When AlTi$_3$N$_2$ MAX phase is calculated with DFT-r2SCAN, the shear elastic modulus is 137 GPa and the elastic modulus is 332 GPa. When melilite-type Er$_2$Be$_2$GeO$_7$ is calculated with DFT-r2SCAN, the shear elastic modulus is 91 GPa and the elastic modulus is 231 GPa. When AuCd-type MoIr is calculated with DFT-r2SCAN, the shear elastic modulus is 182 GPa and the elastic modulus is 462 GPa. When Er$_2$Hf$_2$O$_7$ [#227] is calculated with DFT-r2SCAN, the shear elastic modulus is 106 GPa and the elastic modulus is 267 GPa. We ran DFT-r2SCAN on Hf$_3$Ir [#121] and found that its shear elastic modulus is 33 GPa and its elastic modulus is 92 GPa. When WFeB [#62] is calculated with DFT-r2SCAN, the shear elastic modulus is 178 GPa and the elastic modulus is 441 GPa. When YVO$_4$ [#141] is calculated with r2SCAN+rVV10, the shear elastic modulus is 53 GPa and the elastic modulus is 142 GPa. Experimentally, it has a Young's modulus of 133 GPa. When Tb$_2$Pt$_3$Al$_5$ [#36] is calculated with DFT-r2SCAN, the shear elastic modulus is 49 GPa and the elastic modulus is 130 GPa. We ran DFT-r2SCAN on TiNb$_3$S$_6$ [#182] and found that its shear elastic modulus is 71 GPa and its elastic modulus is 170 GPa. We ran DFT-r2SCAN on Fe$_6$IrSi [#123] and found that its shear elastic modulus is 58 GPa and its elastic modulus is 156 GPa. When ZnSnN$_2$ [#156] is calculated with DFT-r2SCAN, the shear elastic modulus is 75 GPa and the elastic modulus is 198 GPa. We ran r2SCAN+rVV10 on ordered Hg$_{0.5}$Zn$_{0.5}$Te$_{0.75}$Se$_{0.25}$ [#5] and found that its shear elastic modulus is 19 GPa and its elastic modulus is 50 GPa. We ran r2SCAN+rVV10 on Zr$_2$Nb$_2$C$_3$ [#12] and found that its shear elastic modulus is 143 GPa and its elastic modulus is 350 GPa. When Pd4Al3Ge [R3] is calculated with DFT-r2SCAN, the shear elastic modulus is 70 GPa and the elastic modulus is 183 GPa. We ran DFT-r2SCAN on CaMg$_2$Cu$_9$ [#194] and found that its shear elastic modulus is 47 GPa and its elastic modulus is 122 GPa. We ran DFT-r2SCAN on ZnBe$_3$Se$_4$ [#160] and found that its shear elastic modulus is 47 GPa and its elastic modulus is 116 GPa. We ran DFT-r2SCAN on Y$_2$Os$_3$B$_5$ [#5] and found that its shear elastic modulus is 85 GPa and its elastic modulus is 221 GPa. When Mg$_2$In$_2$S$_5$ [#164] is calculated with r2SCAN+rVV10, the shear elastic modulus is 20 GPa and the elastic modulus is 52 GPa. We ran DFT-r2SCAN on MgPd [#123] and found that its shear elastic modulus is 36 GPa and its elastic modulus is 96 GPa. We ran DFT-r2SCAN on K$_2$BeSnTe$_4$ [#121] and found that its shear elastic modulus is 12 GPa and its elastic modulus is 31 GPa. When Ti3PdAl4 [P4/mmm] is calculated with DFT-r2SCAN, the shear elastic modulus is 71 GPa and the elastic modulus is 181 GPa. We ran DFT-r2SCAN on LaFeSi [P4/nmm] and found that its shear elastic modulus is 31 GPa and its elastic modulus is 79 GPa. We ran r2SCAN+rVV10 on Y$_5$SbSe$_4$ [#71] and found that its shear elastic modulus is 39 GPa and its elastic modulus is 102 GPa. When ZrTi$_2$O [#65] is calculated with DFT-r2SCAN, the shear elastic modulus is 97 GPa and the elastic modulus is 241 GPa. We ran r2SCAN+rVV10 on Bi$_4$CdSe$_7$ [#12] and found that its shear elastic modulus is 20 GPa and its elastic modulus is 52 GPa. When Ni$_{13}$Zn$_3$ [#229] is calculated with DFT-r2SCAN, the shear elastic modulus is 83 GPa and the elastic modulus is 217 GPa. When Ni$_{11}$V$_6$O$_{26}$ [#2] is calculated with r2SCAN+U, the shear elastic modulus is 68 GPa and the elastic modulus is 173 GPa. When HfZnAl [Imma] is calculated with DFT-PBEsol, the shear elastic modulus is 91 GPa and the elastic modulus is 219 GPa. When MnCo$_7$ [#225] is calculated with DFT-r2SCAN, the shear elastic modulus is 68 GPa and the elastic modulus is 183 GPa. We ran DFT-r2SCAN on K2HgSnTe4 [I-42m] and found that its shear elastic modulus is 10 GPa and its elastic modulus is 26 GPa. We ran DFT (LDA) on SrGa$_3$Ge [#107] and found that its shear elastic modulus is 25 GPa and its elastic modulus is 65 GPa. When Cr$_2$Te$_3$ [#163] is calculated with DFT-r2SCAN, the shear elastic modulus is 29 GPa and the elastic modulus is 71 GPa.